First-principles data

one adsorbed Mn atom on an Rh(110) substrate; transition-state theory on RPBE with PBEsol's prefactor (remark: the same calculation in r2SCAN+rVV10 missed its lab check on barriers); rate per path of hopping in the second easiest direction (25 °C) 2.1e-07 s⁻¹; rate per path of hopping in the second easiest direction (100 °C) 0.0015 s⁻¹; rate per path of hopping in the second easiest direction (250 °C) 37 s⁻¹; rate per path of hopping in the second easiest direction (400 °C) 10000 s⁻¹
isolated Al_ad on Cu(110) (biaxial tension, ε = 3%); transition-state theory on PBEsol with r2SCAN+rVV10's prefactor (remark: not checked against measurements; the adatom is metastable, as it's lower once it enters or rearranges the surface); rate per path of hopping in the second easiest direction (25 °C) 4.1e-07 s⁻¹; rate per path of hopping in the second easiest direction (100 °C) 0.0028 s⁻¹; rate per path of hopping in the second easiest direction (250 °C) 67 s⁻¹; rate per path of hopping in the second easiest direction (400 °C) 18000 s⁻¹
a single H adatom on bare InP(110); transition-state theory on PBEsol with r2SCAN+rVV10's prefactor (remark: the same calculation in r2SCAN+rVV10 missed its lab check on barriers); rate per path of hopping in the second easiest direction (25 °C) 1.8e-07 s⁻¹; rate per path of hopping in the second easiest direction (100 °C) 0.0019 s⁻¹; rate per path of hopping in the second easiest direction (250 °C) 78 s⁻¹; rate per path of hopping in the second easiest direction (400 °C) 30000 s⁻¹
V/RuAl(110) (single adatom, bare surface); transition-state theory on rev-vdW-DF2 (remark: the same calculation in r2SCAN+rVV10 missed its lab check on barriers; a lower route may have been missed; functionals disagree on its spin); rate per path of hopping in the second easiest direction (25 °C) 4.4e-10 s⁻¹; rate per path of hopping in the second easiest direction (100 °C) 1.3e-05 s⁻¹; rate per path of hopping in the second easiest direction (250 °C) 1.7 s⁻¹; rate per path of hopping in the second easiest direction (400 °C) 1200 s⁻¹
single Ir atom adsorbed on the pristine β-Mo₂N(001) surface; transition-state theory on RPBE with rev-vdW-DF2's prefactor (remark: the same calculation in r2SCAN+rVV10 missed its lab check on barriers; the adatom is metastable, as it's lower once it enters or rearranges the surface); rate per path of hopping in the second easiest direction (25 °C) 2.6e-13 s⁻¹; rate per path of hopping in the second easiest direction (100 °C) 2.2e-08 s⁻¹; rate per path of hopping in the second easiest direction (250 °C) 0.0093 s⁻¹; rate per path of hopping in the second easiest direction (400 °C) 12 s⁻¹
a single Pd adatom on Mo(211); transition-state theory on RPBE with r2SCAN+rVV10's prefactor (remark: the same calculation in r2SCAN+rVV10 missed its lab check on barriers); rate per path of hopping in the second easiest direction (25 °C) 7.8e-06 s⁻¹; rate per path of hopping in the second easiest direction (100 °C) 0.023 s⁻¹; rate per path of hopping in the second easiest direction (250 °C) 210 s⁻¹; rate per path of hopping in the second easiest direction (400 °C) 34000 s⁻¹